First-principles data

## YAgSi [P-62m]
r2SCAN meta-GGA results
shear modulus: 59.7 GPa
Young's modulus: 148 GPa
Poisson ratio: 0.24
density: 6.23 g/cm³
hydrostatic bulk modulus: 94.2 GPa
universal anisotropy index: 0.12

## CoVAsO6 [P-31c]
r2SCAN+U results
shear modulus: 70.7 GPa
Young's modulus: 185 GPa
Poisson ratio: 0.31
density: 5.17 g/cm³
hydrostatic bulk modulus: 148 GPa
universal anisotropy index: 0.55

## V-Ir-Pd compound VIr₂Pd [Ama2]
r2SCAN meta-GGA results
shear modulus: 138 GPa
Young's modulus: 359 GPa
Poisson ratio: 0.30
density: 16.2 g/cm³
hydrostatic bulk modulus: 298 GPa
universal anisotropy index: 0.18

## La2AgZn3Ge4 [P-4m2]
r2SCAN meta-GGA results
shear modulus: 40.0 GPa
Young's modulus: 103 GPa
Poisson ratio: 0.29
density: 7.20 g/cm³
hydrostatic bulk modulus: 82.2 GPa
universal anisotropy index: 0.17

## Pd-Cu-Zn-Al compound PdCuZnAl [P4mm]
r2SCAN meta-GGA results
shear modulus: 49.1 GPa
Young's modulus: 133 GPa
Poisson ratio: 0.35
density: 8.13 g/cm³
hydrostatic bulk modulus: 148 GPa
universal anisotropy index: 4.2

## Cu-In-Bi compound CuInBi [F4̄3m]
r2SCAN meta-GGA results
shear modulus: 7.1 GPa
Young's modulus: 20.6 GPa
Poisson ratio: 0.45
density: 9.06 g/cm³
hydrostatic bulk modulus: 65.4 GPa
universal anisotropy index: 14

## silver manganese aluminum selenide Ag₂MnAlSe₄ [I4̄]
r2SCAN+rVV10 results
shear modulus: 9.6 GPa
Young's modulus: 27.4 GPa
Poisson ratio: 0.42
density: 5.19 g/cm³
hydrostatic bulk modulus: 58.5 GPa
universal anisotropy index: 1.1

## strontium platinum oxide Sr₂Pt₇O₁₈ [P1̄]
r2SCAN meta-GGA results
shear modulus: 69.8 GPa
Young's modulus: 180 GPa
Poisson ratio: 0.29
density: 9.60 g/cm³
hydrostatic bulk modulus: 138 GPa
universal anisotropy index: 0.67

## nickel aluminum silicide Ni₂Al₂Si [P3̄m1]
r2SCAN meta-GGA results
shear modulus: 104 GPa
Young's modulus: 258 GPa
Poisson ratio: 0.24
density: 5.13 g/cm³
hydrostatic bulk modulus: 164 GPa
universal anisotropy index: 0.17

## V4Si4O13 [P-1]
r2SCAN+U results
shear modulus: 54.6 GPa
Young's modulus: 143 GPa
Poisson ratio: 0.31
density: 3.68 g/cm³
hydrostatic bulk modulus: 125 GPa
universal anisotropy index: 0.61

## barium palladium copper antimonide Ba₂PdCuSb₂ [P6̄m2]
r2SCAN+rVV10 results
shear modulus: 27.7 GPa
Young's modulus: 71.1 GPa
Poisson ratio: 0.28
density: 6.51 g/cm³
hydrostatic bulk modulus: 53.4 GPa
universal anisotropy index: 0.21

## CCa₄N₄ [Pnma]
r2SCAN meta-GGA results
shear modulus: 32.2 GPa
Young's modulus: 83.9 GPa
Poisson ratio: 0.30
density: 2.70 g/cm³
hydrostatic bulk modulus: 69.3 GPa
universal anisotropy index: 0.75

## Co3Pt5 [P4/mmm]
r2SCAN meta-GGA results
shear modulus: 98.3 GPa
Young's modulus: 259 GPa
Poisson ratio: 0.32
density: 17.3 g/cm³
hydrostatic bulk modulus: 238 GPa
universal anisotropy index: 0.83

## barium palladium germanide BaPd₂Ge [Pmmn]
r2SCAN meta-GGA results
shear modulus: 17.8 GPa
Young's modulus: 48.7 GPa
Poisson ratio: 0.37
density: 7.43 g/cm³
hydrostatic bulk modulus: 59.4 GPa
universal anisotropy index: 2.7

## Fe-Rh-Zn compound Fe₃Rh₄Zn [Pmmm]
r2SCAN meta-GGA results
shear modulus: 101 GPa
Young's modulus: 261 GPa
Poisson ratio: 0.29
density: 9.99 g/cm³
hydrostatic bulk modulus: 210 GPa
universal anisotropy index: 0.28

## C₁₉H₁₄N₂ [P1̄]
r2SCAN+rVV10 results
shear modulus: 4.1 GPa
Young's modulus: 11.0 GPa
Poisson ratio: 0.35
density: 1.35 g/cm³
hydrostatic bulk modulus: 11.5 GPa
universal anisotropy index: 6.7

## strontium yttrium iron oxide Sr₃YFeO₆ [R3̄c]
r2SCAN+U results
shear modulus: 64.5 GPa
Young's modulus: 162 GPa
Poisson ratio: 0.26
density: 5.30 g/cm³
hydrostatic bulk modulus: 111 GPa
universal anisotropy index: 0.45

## Ca-Pt-Zn compound Ca₂PtZn₃ [P6₃/mmc]
r2SCAN meta-GGA results
shear modulus: 34.9 GPa
Young's modulus: 90.3 GPa
Poisson ratio: 0.29
density: 6.92 g/cm³
hydrostatic bulk modulus: 72.1 GPa
universal anisotropy index: 0.19

## aluminum titanium bromide Al₂TiBr₈ [Pnnm]
r2SCAN+U+rVV10 results
shear modulus: 6.2 GPa
Young's modulus: 15.7 GPa
Poisson ratio: 0.27
density: 3.66 g/cm³
hydrostatic bulk modulus: 9.9 GPa
universal anisotropy index: 2.8

## uranium cobalt silicide UCo₂Si₂ [I4/mmm]
r2SCAN meta-GGA results
shear modulus: 96.3 GPa
Young's modulus: 239 GPa
Poisson ratio: 0.24
density: 9.26 g/cm³
hydrostatic bulk modulus: 154 GPa
universal anisotropy index: 0.04

## Ti-Ni-Zn compound Ti₁₂NiZn₃ [P4/mmm]
r2SCAN meta-GGA results
shear modulus: 40.6 GPa
Young's modulus: 109 GPa
Poisson ratio: 0.34
density: 5.44 g/cm³
hydrostatic bulk modulus: 110 GPa
universal anisotropy index: 0.31

## Cu-Zn compound CuZn₂ [Cmcm]
r2SCAN meta-GGA results
shear modulus: 50.7 GPa
Young's modulus: 133 GPa
Poisson ratio: 0.32
density: 8.34 g/cm³
hydrostatic bulk modulus: 121 GPa
universal anisotropy index: 0.33
experiment: CuZn2 (danbaite, cubic): density 7.36 g/cm³ (calculated from cell, X-ray)

## Mg2Rh4SnGe [P4/mmm]
r2SCAN meta-GGA results
shear modulus: 59.0 GPa
Young's modulus: 159 GPa
Poisson ratio: 0.35
density: 9.21 g/cm³
hydrostatic bulk modulus: 174 GPa
universal anisotropy index: 2.3

## cesium iron selenide CsFe₂Se₃ [Cmcm]
r2SCAN+rVV10 results
shear modulus: 12.6 GPa
Young's modulus: 31.4 GPa
Poisson ratio: 0.24
density: 4.85 g/cm³
hydrostatic bulk modulus: 18.9 GPa
universal anisotropy index: 1.6

## samarium copper tin sulfide Sm₃CuSnS₇ [P6₃]
r2SCAN meta-GGA results
shear modulus: 28.3 GPa
Young's modulus: 73.5 GPa
Poisson ratio: 0.30
density: 5.34 g/cm³
hydrostatic bulk modulus: 58.8 GPa
universal anisotropy index: 1.1
experiment: density 5.49 g/cm³ (hexagonal, calculated from X-ray cell)

## cubic SrF2 [Fm-3m]
r2SCAN meta-GGA results
shear modulus: 35.5 GPa
Young's modulus: 92.0 GPa
Poisson ratio: 0.29
density: 4.30 g/cm³
hydrostatic bulk modulus: 74.4 GPa
universal anisotropy index: 0.04
experiment: shear modulus 35 GPa (cubic, polycrystal, 293 K), Young's modulus 89 GPa, Poisson's ratio 0.29, density 4.24 g/cm³ (293 K), bulk modulus 68.08 GPa (fluorite, 300 K, isothermal, ultrasonic pulse)

## vanadium rhodium germanide V₅Rh₆Ge [Immm]
r2SCAN meta-GGA results
shear modulus: 112 GPa
Young's modulus: 289 GPa
Poisson ratio: 0.29
density: 9.61 g/cm³
hydrostatic bulk modulus: 225 GPa
universal anisotropy index: 0.48

## Hf-Pd-Au-Al compound Hf₃PdAu₂Al₃ [P6̄2m]
r2SCAN meta-GGA results
shear modulus: 77.5 GPa
Young's modulus: 200 GPa
Poisson ratio: 0.29
density: 11.6 g/cm³
hydrostatic bulk modulus: 156 GPa
universal anisotropy index: 0.25

## barium zinc bismuth antimonide Ba₃Zn₂Bi₂Sb₂ [C2/m]
r2SCAN+rVV10 results
shear modulus: 20.5 GPa
Young's modulus: 51.4 GPa
Poisson ratio: 0.26
density: 6.54 g/cm³
hydrostatic bulk modulus: 34.8 GPa
universal anisotropy index: 0.58

## Mg-Ag-Zn compound Mg₃AgZn₈ [R3m]
r2SCAN meta-GGA results
shear modulus: 44.5 GPa
Young's modulus: 113 GPa
Poisson ratio: 0.27
density: 6.20 g/cm³
hydrostatic bulk modulus: 81.3 GPa
universal anisotropy index: 0.50

## TlYS2 [R-3m]
r2SCAN+rVV10 results
shear modulus: 30.0 GPa
Young's modulus: 75.7 GPa
Poisson ratio: 0.26
density: 5.76 g/cm³
hydrostatic bulk modulus: 52.6 GPa
universal anisotropy index: 0.59

## platinum tin silicide Pt₅SnSi [P4/mmm]
r2SCAN meta-GGA results
shear modulus: 76.2 GPa
Young's modulus: 205 GPa
Poisson ratio: 0.35
density: 16.7 g/cm³
hydrostatic bulk modulus: 224 GPa
universal anisotropy index: 0.53